HSEsol run on Au6CuAgSn6 [R3] finished: V/N = 22 Å³/atom
rev-vdW-DF2 run on Pt4SSe5Te2 [P3m1], P substitutional on Se (site 1 of 5), substitution level 1/15 finished: D(E) averaged from about 0.4 eV below to about 0.4 eV above EF = 0.289 states/eV per atom